{"compound": "LaTiO2N", "space_group": "P212121", "system": "F on O's site", "method": "a hydrogen-like model (on r2SCAN's band mass)", "remark": "a hydrogen-like estimate", "dopant donor level below the conduction-band bottom [eV]": 0.00, "defect's deepest level, from the nearer band edge [eV]": 0.00}
{"compound": "NdTiO2N", "space_group": "P212121", "system": "F-on-O substitution (F_O)", "method": "a hydrogen-like model (on r2SCAN's band mass)", "remark": "a hydrogen-like estimate; 4f levels left out", "dopant donor level below the conduction-band bottom [eV]": 0.00, "defect's deepest level, from the nearer band edge [eV]": 0.00}